First-principles data

crystal & space group & system & method & remark & result \\
\hline
WTeS & C2/m, #12 & 2D form, 2-layer & PBE+D3(BJ) & - & ionization energy 4.6 eV \\
ordered NbAs$_{0.5}$P$_{0.5}$ & Imm2, #44 & P-site Te, 1 in every 9 substituted & PBE & - & lattice constant a 3.415 Å; lattice constant b 3.448 Å; lattice constant c 11.66 Å; mean distance from the doped site to its 6 nearest neighbours 2.704 Å; change in volume per atom 1.811 % \\
D023 hafnium trialuminide & - & (100)-oriented surface, 5.9 Å thick layer & r2SCAN & doubtful: it includes the strain energy of another functional's geometry & surface energy 1.8 J/m2 \\
CdZnS2 & P3m1 & (11-20) surface, 3.9 Å film & PBE0@PBE & - & electron affinity 2.9 eV \\
Sn$_3$S$_4$Se$_2$ & C2/m, #12 & 2D form, 2-layer & PBE0@PBE & - & computed smallest direct gap 2.261 eV \\
CdSnF$_6$ & R$\bar{3}$, #148 & +1.2% biaxial strain in the (0001) plane & r2SCAN & - & computed widest gap near the Fermi level 4.748 eV; computed gap between filled and empty levels 4.748 eV \\
CuPt-ordered Ga$_{0.5}$Al$_{0.5}$As & - & (11$\bar{2}$0)-oriented surface, 4.0 Å thick layer & LDA & doubtful: it includes the strain energy of another functional's geometry & surface energy 0.7 J/m2 \\
Mg$_2$ZnO$_3$ & Immm, #71 & - & PBEsol0 & - & computed smallest direct gap 5.639 eV \\
TiMoSi & Ima2 & Ge substituting for Si, 1 in 8 & r2SCAN & - & density of states within about 0.4 eV of the Fermi level 0.703 states/eV per atom \\
CuPt-ordered InAs$_{0.5}$Sb$_{0.5}$ & - & (11$\bar{2}$0)-oriented surface, 8.9 Å thick layer & HSE06 & - & electron affinity 3.7 eV \\
rock-salt HfC & Fm-3m & (110) surface, 14.5 Å film & LDA & - & mean distance to the nearest neighbour 2.238 Å; distance between the film's outermost nuclei 12.84 Å; shortest distance between two atoms 2.153 Å \\
Y$_2$ScGaAl$_2$N$_6$ & C2, #5 & - & PBEsol & - & mean electron mass 0.36 m_e \\